- (100) tetragonal Cs4Cl3Br surface (space group #139), 3.5 Å film: DFT-r2SCAN ionisation energy 5.70 eV
- monoclinic Ti3VGe4Si4 (space group #5), neutral Si_Ge (next to 3 Ge, 2 Si, 2 Ti and 3 V), 36-atom cell, from the pure elements: DFT-PBEsol formation enthalpy -0.28 eV
- Ba5Ag2Sn (space group Fmmm), neutral Ag interstitial, 32-atom cell: DFT-r2SCAN largest displacement of a host atom 0.805 Å
- MoRuNi, thin film exposing the (010) face, about 8 Å thick (on the ordered crystal's own axes): DFT-r2SCAN work function 4.83 eV
- Mg4As3 (space group I-43d), neutral Mg interstitial, 56-atom cell: DFT-r2SCAN electronic DOS in a window of about ±0.4 eV centered on the Fermi energy 0.282 states/eV per atom
- (11-20) hexagonal PdNi5 surface (space group #187), 3.8 Å film: EAM (force field) surface energy 1.91 J/m²
- (110) tetragonal CoPtCu2 surface (space group #99), 5.6 Å film: DFT-PBEsol total magnetic moment per atom 0.55 μB per atom
- cubic Nb11W5 (space group #221), neutral C_i, 32-atom cell, W-rich: r2SCAN-L (remark: doubtful: it includes the strain energy of another functional's geometry) formation enthalpy -0.36 eV
- serrabrancaite (H2MnPO5): DFT-HSE06 (remark: not the ground state) lattice constant a 6.833 Å, lattice constant b 7.594 Å, c-axis length 7.443 Å
- triclinic Zr4Ti3N7 (space group #2): DFT-r2SCAN electronic DOS in a window of about ±0.4 eV centered on the Fermi energy 0.373 states/eV per atom
- HgZnSTe (space group P3m1), neutral Zn vacancy (site 1 of 3), 36-atom cell, from the pure elements: AM05 (remark: doubtful: it includes the strain energy of another functional's geometry) formation enthalpy 2.44 eV
- Te2As2S, Sb_Te (site 1 of 2) in a sheet, 1 in 12: DFT-PBEsol (remark: doubtful) work function 5.17 eV
- tetragonal V2CoPd (space group #123): DFT-HSE06 electronic DOS in a window of about ±0.2 eV centered on the Fermi energy 0.692 states/eV per atom, avg. Fermi velocity vF 4.773 10⁵ m/s
- trigonal CoNiAl3 (space group #156): EAM (force field) ΔE_mix vs. P-3m1 Co2Al3 and P-3m1 Ni2Al3 0.604 meV/atom
- monoclinic CaAlSiN3 (space group #4), neutral v_Si, 36-atom cell: DFT-PBEsol total magnetization of the cell 4 μB, maximum atom-resolved spin moment 0.618 μB
- Ti2CrCN2 (space group I4mm): OFR2 (remark: not the ground state) electronic DOS in a window of about ±0.4 eV centered on the Fermi energy 0.270 states/eV per atom, spin polarization ratio near the Fermi energy -21.65 %, maximum atom-resolved spin moment 2.448 μB